Calculated properties

At the PBEsol level, hexagonal AgCu2In in P-6m2 (remark: doubtful: the cell is unstable against strain in DFT) shows a C11 of 90.87 GPa, a C12 of 108.6 GPa, a C13 of 68.26 GPa, a C33 of 153.1 GPa and a C44 of 26.05 GPa.